At the DFT-PBEsol level, volume diffusion of Ge in fcc Ir (remark: the same calculation in r2SCAN missed its lab check) shows an energy of the substitutional Ge above the most stable state of Ge there of 0.00 eV and an energy of the pair of substitutional Ge and a vacancy on Ir sites above the most stable state of Ge there of 1.55 eV.